| formula | space group | system | functional | remark | result |
|---|---|---|---|---|---|
| Y$_{2}$NiSnO$_{6}$ | P4/mmm | - | PBEsol | - | mass density 6.322 g cm⁻³; average nearest-neighbour interatomic distance 2.047 Å; cell length a 3.873 Å; cell length c 7.900 Å; average nearest-neighbor distance at the 12-coordinate Y site 2.770 Å |
| Al$_{5}$N$_{3}$PAs | Imm2 | biaxial ε$_{∥}$ = -0.5%, (010) plane | r2SCAN | - | first-shell As bond distance (max.) 2.344 Å |
| TiMnPdCd | Pmmm | biaxial ε$_{∥}$ = +1.5%, (010) plane | MS0 | doubtful | density of states within about 0.2 eV of the Fermi energy 0.684 states/eV per atom; average v$_{F}$ 3.671 10⁵ m/s; spin polarisation near the Fermi level -23.43 %; maximum local spin moment 3.338 μ_B |
| NaHf$_{2}$Cl$_{6}$ | P-31m | - | PET-OMat-S (machine-learned potential) | - | heat of formation -1.70 eV per atom |
| Ge$_{5}$C$_{7}$ | Cm | - | LDA | - | density of states within about 0.4 eV of the Fermi energy 0.159 states/eV per atom |
| Ta2WAl | P4/mmm | - | optPBE-vdW | - | mean atomic volume 17.1 A^3/atom |
| Ni3AgSn2Sb | Cm | +3% biaxial strain in the (100) plane, other dimensions held | HISS | - | theoretical E$_{g}$ 0.00 eV |
| cadmium cyanamide | I-42d | - | PET-OMAD-S (machine-learned potential) | - | isotropic shear modulus μ (Hill approximation) 11.03 GPa; Hill-averaged Young's modulus 30.84 GPa; elastic tensor component C$_{11}$ 49.32 GPa; elastic tensor component C$_{12}$ 37.43 GPa; elastic tensor component C$_{13}$ 63.57 GPa; elastic tensor component C$_{33}$ 149.9 GPa |